Calculated properties

At the DFT-r2SCAN level, the (130) face of orthorhombic Mg3V2O8 (magnesium orthovanadate) (space group Cmce, No. 64) shows an E_surf of 0.9 J m⁻². At the DFT-r2SCAN level, a monoclinic CaIn4Se7(111) slab (space group C2, No. 5) (remark: perhaps lowered by a distortion) shows an E_surf of 0.4 J m⁻².